DFT results

Formula; Symmetry; System; Theory; Remark; Result
amorphous HfO2 with 6.7×10¹⁴ OH/cm²; -; "reaction [C4H9O3P]H* + Hf(MeCp)2Me(OMe) → [C4H9O3P]Hf(MeCp)2(OMe)* + CH4 (Hf(MeCp)2Me(OMe) = methoxo(methyl)bis(methylcyclopentadienyl)hafnium) at a full inhibitor layer of butylphosphonic acid (bound by BuPO3H2 + OH* → PC4H10O3* + H2O; 3.3 per nm²), less one molecule per cell,, 1.19 nm² surface unit cell, gas-phase pressure of 10 Pa"; transition-state theory on HSE06-D3(BJ)//r2SCAN+rVV10; "not checked against measurements; an unconfirmed saddle; one patch of a glass that a learned potential made; with estimated vibrations"; "Arrhenius Ea of the reaction from the adsorbed state at 250 °C 1.27 eV; log10 of the rate constant from the adsorbed state in s⁻¹ at 250 °C 1.2; log10 of the rate constant of the reverse reaction in s⁻¹ at 250 °C -5.8; base-10 logarithm of the reactive sticking coefficient, 250 °C -5.2"
clean Si(100)-p(2×2) surface with asymmetric dimers; -; "C atom (bonded to H, 2 C and Co; one of 4 alike) of intact adsorbed CoCp(CO)2, at a coverage of 0.85/nm²"; HSE06 ΔSCF on r2SCAN+rVV10 geometries; "its lab check passed, but had no case like this; partly dissociated, with a bond stretched by over 18%; less sure, as electrons probably drifted into a level that the hole pulls down"; C 1s binding energy (referenced to the vacuum level of the adsorbate-free surface, calibrated to one measured line) 289.54 eV
amorphous SiO2 with 4.1×10¹⁴ OH/cm²; -; isopropanol adsorbed, 1.45 nm² surface unit cell, gas-phase pressure of 10 Pa; transition-state theory on ωB97M-V//r2SCAN+rVV10; "not checked against measurements; one patch of a glass that a learned potential made; the slab has a lower form"; log10 of the equilibrium fractional coverage by the intact molecule at 250 °C, ignoring reactions -3.5
amorphous InGaZnO4; -; "O atom (bonded to 3 In, 1 Ga and 1 Zn; 2.63 Å from the defect) at interstitial H (charge -1; as H on metal; nearest metals Zn at 1.7 Å, In at 1.9 Å, Zn at 2.4 Å, In at 3.1 Å and Ga at 3.5 Å)"; LAK on r2SCAN geometries; "such values missed their lab check; a learned potential made the glass; usually not the lowest form at this charge"; C_Q(¹⁷O) -1.22 MHz
Ru(0001) (clean surface); -; Si atom (bonded to H and 3 Cl) of intact adsorbed SiHCl3, at a coverage of 0.99/nm²; PBEsol ΔSCF on r2SCAN+rVV10 geometries; "its lab check passed, but had no case like this; at best metastable, as a reacted form is lower"; binding energy of the Si 2p3/2 photoemission line (zero at the Fermi level, calibrated using one measured line) 102.74 eV
β-Ga2O3(010), hydroxylated, terminal OH 5.8 nm⁻², bridging OH 5.8 nm⁻²; -; "reaction O-GaEt2* + H2O → O-GaEt(OH)* + C2H6 (co-reactant's ligand exchange; following O-H* + GaEt3 → O-GaEt2* + C2H6; the grafted Ga is bonded to one O and one OH of the surface), surface supercell of 1.37 nm²"; r2SCAN+rVV10; -; "TS distance between the H and C atoms that become bonded 1.40 Å; TS distance between the Ga and O atoms that become bonded 2.90 Å; TS bond length of the O–H bond that is cleaved 1.27 Å; TS bond length of the Ga–C bond that is cleaved 2.18 Å; lower bound on the size of the imaginary frequency along the reaction coordinate at the TS 1102 cm^-1"
MoOCl3 adsorbed on O-precovered Mo(110) with 5.3 O atoms per nm²; -; A = 1.12 nm²; rev-vdW-DF2; it may split as it lands; "sum of net atomic Bader charges over the adsorbate -1.78 e; ΔΦ_ads -0.05 eV; highest harmonic wavenumber of the adsorbate 512 cm^-1"
bare W(110) slab; -; inhibitor layer of aniline (bound by aniline → C6H6N* + ½ H2), supercell area of 1.48 nm²; r2SCAN+rVV10; "this method missed its lab check on layers' densities and losses; the full layer's count is a toss-up"; saturation uptake per unit area, until sites run out or further molecules gain over 2.0 eV less than the first 2.7 molecules per nm²
gas-phase oxidative insertion of Ir(Me-amd)(CO) into NH3 to form IrH(Me-amd)(NH2)(CO); -; Me-amd: N,N'-dimethylacetamidinate; r2SCAN-D4//ωB97X-D3(BJ); the same calculation in ωB97M-V missed its lab check on activation energies; 298 K activation enthalpy for the singlet channel measured from the separated-reactant asymptote -69.7 kJ mol⁻¹
beta-Si3N4; P6_3/m; Zn_Si; r2SCAN with HSE06 band edges; the host's gap may be too narrow; "(0/1-) defect level above the top of the valence band 1.04 eV; (0/1-) defect level below the bottom of the conduction band 4.73 eV; (1-/2-) defect level above the top of the valence band 1.73 eV; (1-/2-) defect level below the bottom of the conduction band 4.04 eV"